Calculated properties

Zn4Si (P-3m1, trigonal), no spin; DFT-r2SCAN; formation energy per atom: 0.13 eV atom⁻¹
SnNb2O5F (Pmm2); DFT-r2SCAN; formation energy per atom: -2.49 eV atom⁻¹
Heusler Fe2VSi; DFT-r2SCAN; formation energy per atom: -0.36 eV atom⁻¹
half-Heusler ScNiSb (F-43m, cubic); DFT-HSE06; formation energy per atom: -1.05 eV atom⁻¹
Cu8GeTeS5 (Pmn2_1, orthorhombic); DFT-r2SCAN; formation energy per atom: -0.20 eV atom⁻¹
La4IrO7 (C2/m, monoclinic); DFT-r2SCAN; formation energy per atom: -3.15 eV atom⁻¹
K2CaPb(CO3)2F2 (Pmm2, orthorhombic); rev-vdW-DF2; formation energy per atom: -2.21 eV atom⁻¹
HgIn2SnP4 (I-4); DFT-HSE06; formation energy per atom: -0.18 eV atom⁻¹
La3PdGa3Si2 (P-62m, hexagonal); DFT-r2SCAN; formation energy per atom: -0.85 eV atom⁻¹
CuAlS2 (copper aluminum disulfide) (Pna2_1, orthorhombic); DFT-HSE06; formation energy per atom: -0.98 eV atom⁻¹
BSBr (P2_12_12_1, orthorhombic); r²SCAN+rVV10; formation energy per atom: -0.48 eV atom⁻¹
Sc5Hf2N7 (Immm, orthorhombic); DFT-PBEsol; formation energy per atom: -2.10 eV atom⁻¹
Ba3Pt (P-3m1, trigonal); r²SCAN+rVV10; formation energy per atom: -0.49 eV atom⁻¹
Li5Be2Si2 (P-3m1); DFT-r2SCAN; formation energy per atom: -0.18 eV atom⁻¹
MoReB4 (P-6m2, hexagonal); DFT-r2SCAN; formation energy per atom: -0.40 eV atom⁻¹
Hg (Im-3m); DFT-r2SCAN; formation energy per atom: -0.01 eV atom⁻¹
Bi4Ti3O12 (bismuth titanate) (I-43d, cubic); r²SCAN+U; formation energy per atom: -2.28 eV atom⁻¹
CuAu-ordered GaAlN2 (P-4m2, tetragonal); DFT-r2SCAN; formation energy per atom: -1.13 eV atom⁻¹
MoOF3 (molybdenum oxytrifluoride) (Cm, monoclinic); r²SCAN+U+rVV10; formation energy per atom: -2.49 eV atom⁻¹
Sc2WO6 (P2/c, monoclinic); r²SCANh; formation energy per atom: -3.19 eV atom⁻¹
Cs2BiSb (P2_1/c, monoclinic); DFT-r2SCAN; formation energy per atom: -0.57 eV atom⁻¹
LuHfTaO3 (P-6, hexagonal); DFT-r2SCAN; formation energy per atom: -2.52 eV atom⁻¹
CoNi (R-3m, rhombohedral); DFT-r2SCAN; formation energy per atom: 0.02 eV atom⁻¹
InSI (indium sulfide iodide) (Pnma, orthorhombic); r²SCAN+rVV10; formation energy per atom: -0.61 eV atom⁻¹